DFT results

Ag1 Al1 Ga2 [R3m, rhombohedral] was studied in r2SCAN meta-GGA, where its real part ε_1 of the complex permittivity for 633 nm light equals -40 and its imaginary dielectric function ε_2(633 nm) equals 27.
Mn2Au3 [I4/mmm] was studied in r2SCAN meta-GGA, where its nearest-neighbour Mn–Au distance equals 2.76 angstrom.
Within r2SCAN+rVV10, Br6 Pu1 Rb1 Sn1 [P1, triclinic] is found to have a spacing between the uppermost valence band and the next one of like spin of 0.16 eV and a depth of the opposite-spin valence-band top below the VBM of 1.04 eV.
Cu1 Hf1 Si4 Zr1 [Cmcm, orthorhombic] was studied in r2SCAN meta-GGA, where its V/N equals 16 A^3/atom.